{"formula": "a-In2O3", "case": "O atom (of a hydroxyl; neighbours In at 2.12 Å (which has 5 O), In at 2.19 Å (6 O); H at 0.988 Å; 0.99 Å from the defect) at interstitial H (charge +1; as a hydroxyl; nearest metals In at 2.5 Å, In at 2.6 Å, In at 2.7 Å, In at 2.8 Å and In at 3.0 Å)", "xc": "r²SCAN", "remark": "such values missed their lab check; a learned potential made the glass", "oxygen-17 quadrupolar coupling C_Q [MHz]": -5.19, "quadrupolar asymmetry": 0.17}